DFT results

At the r2SCAN level, a Ga atom (bonded to 4 O; 3.00 Å from the defect) at interstitial H (charge +1; as a hydroxyl; nearest metals Ga at 2.3 Å, Ga at 2.4 Å, Ga at 2.7 Å, Ga at 2.7 Å and Ga at 3.0 Å) in glassy Ga₂O₃ (remark: such values missed their lab check; a learned potential made the glass) shows a ⁷¹Ga quadrupole coupling C_Q (eQV_zz/h) of 14.5 MHz and an asymmetry parameter of the nuclear quadrupole interaction of 0.21. At the LAK on r2SCAN geometries level, a Ga atom (bonded to 4 O; 2.53 Å from the defect) at an O vacancy holding two H (charge 0; as two H on metals; the missing O was bonded to 1 Ga and 3 Zn; nearest metals Zn at 1.9 Å, Zn at 2.0 Å, Zn at 2.5 Å, Ga at 3.2 Å and Zn at 3.3 Å) in amorphous In-Ga-Zn-O (In:Ga:Zn = 2:1:3) (remark: such values missed their lab check; a learned potential made the glass; the sign means little, as η is near 1) shows a ⁷¹Ga quadrupole coupling C_Q (eQV_zz/h) of 22.8 MHz. At the HSE06 on r2SCAN geometries level, a Ga atom (bonded to 4 O; to 5 O without the defect; 3.70 Å from the defect) at interstitial H (charge +1; as a hydroxyl; nearest metals Ga at 2.4 Å, In at 2.6 Å, In at 2.7 Å, In at 2.9 Å and Ga at 3.1 Å) in indium gallium oxide (amorphous, 1 In per 2 Ga) (remark: such values missed their lab check; a learned potential made the glass) shows a ⁷¹Ga quadrupole coupling C_Q (eQV_zz/h) of -13.2 MHz. At the r2SCAN level, a Ga atom (bonded to 4 O; to 5 O without the defect; 2.18 Å from the defect) at an O vacancy (charge 0; the missing O was bonded to 2 In and 1 Ga; nearest metals In at 1.9 Å, In at 2.1 Å, Ga at 2.2 Å, In at 3.6 Å and In at 3.6 Å) in indium gallium oxide (amorphous, 2 In per 1 Ga) (remark: such values missed their lab check; a learned potential made the glass; it may ionize in a larger cell) shows a ⁷¹Ga quadrupole coupling C_Q (eQV_zz/h) of 21.5 MHz and an asymmetry parameter of the nuclear quadrupole interaction of 0.38. According to r2SCAN, a Ga atom (bonded to 4 O; 3.86 Å from the defect) at an O vacancy holding one H (charge -1; as H on metal; the missing O was bonded to 2 Ga and 1 Zn; nearest metals Zn at 1.6 Å, Ga at 1.7 Å, Ga at 1.9 Å, Ga at 3.2 Å and Ga at 3.2 Å) in amorphous In-Ga-Zn-O (In:Ga:Zn = 1:4:1) (remark: such values missed their lab check; a learned potential made the glass; metals trap two of the electrons, and in HSE06 such forms are almost never as stable as charge +1; the sign means little, as η is near 1) has a ⁷¹Ga quadrupole coupling C_Q (eQV_zz/h) of -9.5 MHz and an asymmetry parameter of the nuclear quadrupole interaction of 0.98. At the r2SCAN level, a Ga atom (bonded to 5 O; 2.79 Å from the defect) at an O vacancy (charge +2; the missing O was bonded to 1 In, 1 Ga and 1 Zn; nearest metals Zn at 2.4 Å, Ga at 2.8 Å, In at 2.9 Å, Ga at 3.1 Å and Ga at 3.2 Å) in amorphous In-Ga-Zn-O (In:Ga:Zn = 1:2:1) (remark: such values missed their lab check; a learned potential made the glass) shows a ⁷¹Ga quadrupole coupling C_Q (eQV_zz/h) of 27.4 MHz and an asymmetry parameter of the nuclear quadrupole interaction of 0.53. According to LAK on r2SCAN geometries, a Ga atom (bonded to 4 O; 3.51 Å from the defect) at an O vacancy (charge 0; the missing O was bonded to 2 Ga and 1 Zn; nearest metals Zn at 1.3 Å, Ga at 1.6 Å, Ga at 2.8 Å, Ga at 3.2 Å and Ga at 3.5 Å) in gallium zinc oxide (amorphous, 2 Ga per 1 Zn) (remark: such values missed their lab check; a learned potential made the glass; includes a lasting rearrangement of the glass) has a ⁷¹Ga quadrupole coupling C_Q (eQV_zz/h) of 28.6 MHz. According to r2SCAN, a Ga atom (bonded to 5 O; 3.45 Å from the defect) at an O vacancy with one H 2.1 Å away (charge -1; as H on metal; the missing O was bonded to 3 Ga; the metals nearest to the vacant site are Ga at 1.5 Å, Ga at 1.7 Å, Ga at 2.5 Å, Ga at 3.5 Å and Zn at 3.5 Å) in gallium zinc oxide (amorphous, 5 Ga per 1 Zn) (remark: such values missed their lab check; a learned potential made the glass; metals trap two of the electrons) has a ⁷¹Ga quadrupole coupling C_Q (eQV_zz/h) of 10.7 MHz and an asymmetry parameter of the nuclear quadrupole interaction of 0.84. According to LAK on r2SCAN geometries, a Ga atom (bonded to 4 O; 3.53 Å from the defect) at interstitial H (charge -1; as H on metal; nearest metals In at 1.9 Å, In at 2.0 Å, In at 2.7 Å, In at 2.9 Å and In at 3.5 Å) in amorphous In-Ga-Zn-O (In:Ga:Zn = 4:1:1) (remark: such values missed their lab check; a learned potential made the glass; usually not the lowest form at this charge) has a ⁷¹Ga quadrupole coupling C_Q (eQV_zz/h) of 9.8 MHz. At the r2SCAN level, a Ga atom (bonded to 4 O; 3.53 Å from the defect) (the lower in coupling of 2 such) at an O vacancy with one H 2.4 Å away (charge -1; as H on metal; the missing O was bonded to 1 Ga and 2 Zn; the metals nearest to the vacant site are Ga at 1.4 Å, Zn at 1.6 Å, Zn at 1.7 Å, Ga at 3.3 Å and Ga at 3.4 Å) in amorphous Ga-Zn oxide (Ga:Zn = 1:1) (remark: such values missed their lab check; a learned potential made the glass; metals trap two of the electrons) shows a ⁷¹Ga quadrupole coupling C_Q (eQV_zz/h) of -13.4 MHz and an asymmetry parameter of the nuclear quadrupole interaction of 0.33. At the HSE06 on r2SCAN geometries level, a Ga atom (bonded to 5 O at 1.88 to 1.95 Å) in indium gallium oxide (amorphous, 1 In per 5 Ga) (defect-free quenched configuration #8) (remark: such values missed their lab check; a learned potential made the glass) shows a ⁷¹Ga quadrupole coupling C_Q (eQV_zz/h) of 18.8 MHz. At the LAK on r2SCAN geometries level, a Ga atom (bonded to 4 O; 3.88 Å from the defect) at an O vacancy with one H 3.7 Å away (charge -1; as H on metal; the missing O was bonded to 1 In and 2 Ga; the metals nearest to the vacant site are In at 1.5 Å, In at 2.0 Å, In at 2.4 Å, In at 3.3 Å and Ga at 3.3 Å) in amorphous In-Ga oxide (In:Ga = 1:1) (remark: such values missed their lab check; a learned potential made the glass; it may ionize in a larger cell; metals trap two of the electrons, and in HSE06 such forms are almost never as stable as charge +1) shows a ⁷¹Ga quadrupole coupling C_Q (eQV_zz/h) of 26.0 MHz. At the r2SCAN level, a Ga atom (bonded to 4 O at 1.79 to 1.88 Å) (the higher in coupling of 2 such) in gallium zinc oxide (amorphous, 1 Ga per 5 Zn) (defect-free quenched configuration #5) (remark: such values missed their lab check; a learned potential made the glass) shows a ⁷¹Ga quadrupole coupling C_Q (eQV_zz/h) of 16.3 MHz and an asymmetry parameter of the nuclear quadrupole interaction of 0.74. According to HSE06 on r2SCAN geometries, a Ga atom (neighbours O at 1.76, 1.77 and 1.79 Å; nearest metal Zn at 2.84 Å; 2.59 Å from the defect) at an O vacancy (charge +2; the missing O was bonded to 1 Ga and 2 Zn; nearest metals Zn at 1.7 Å, Ga at 2.6 Å, Zn at 3.1 Å, Zn at 3.2 Å and Ga at 3.3 Å) in amorphous Ga-Zn oxide (Ga:Zn = 1:2) (remark: such values missed their lab check; a learned potential made the glass) has a ⁷¹Ga quadrupole coupling C_Q (eQV_zz/h) of 66.5 MHz and an asymmetry parameter of the nuclear quadrupole interaction of 0.20. At the r2SCAN level, a Ga atom (bonded to 4 O at 1.82 to 1.88 Å) (the lower in coupling of 2 such) in amorphous In-Ga-Zn-O (In:Ga:Zn = 2:3:1) (defect-free quenched configuration #8) (remark: such values missed their lab check; a learned potential made the glass) shows a ⁷¹Ga quadrupole coupling C_Q (eQV_zz/h) of -15.4 MHz and an asymmetry parameter of the nuclear quadrupole interaction of 0.80. According to HSE06 on r2SCAN geometries, a Ga atom (bonded to 4 O; to 5 O without the defect; 2.28 Å from the defect) at an O vacancy holding two H (charge +2; as one H on metal and a hydroxyl; the missing O was bonded to 2 Ga and 2 Zn; nearest metals Zn at 1.5 Å, Ga at 1.9 Å, Zn at 2.2 Å, Ga at 2.3 Å and Ga at 3.3 Å) in amorphous In-Ga-Zn-O (In:Ga:Zn = 1:3:2) (remark: such values missed their lab check; a learned potential made the glass) has a ⁷¹Ga quadrupole coupling C_Q (eQV_zz/h) of 22.8 MHz.